Simulation summary

* MoV7 (P4/mmm): SevenNet-0 (machine-learned potential) formation energy 0.0 eV per atom
* Li3Sc3Pd2PtSi3 (Imm2): AM05 (remark: doubtful: it includes the strain energy of another functional's geometry) formation energy -0.8 eV per atom